compound; space group; system; theory; remark; result; lab value
Pb2Ti2P3Cl3; P-6m2; at 0.5 GPa; PBE; -; mean density of states in a window of roughly ±0.2 eV centred on EF 0.385 states/eV per atom; -
HfSnO4; #115; -; GW (G0W0@LDA); -; calculated Eg (direct) 3.248 eV; -
TiO2-II; -; +0.8% [001] uniaxial strain; Buckingham (force field); without LO-TO splitting; top zone-centre optical mode 842 cm⁻¹; unstrained TiO2 (rutile, P42/mnm): highest zone-centre phonon 826 cm⁻¹ (Raman-active B2g mode)
LuNiAs; #63; -; PBE; -; "a 4.027 Å; cell length b 6.955 Å; cell length c 7.439 Å"; -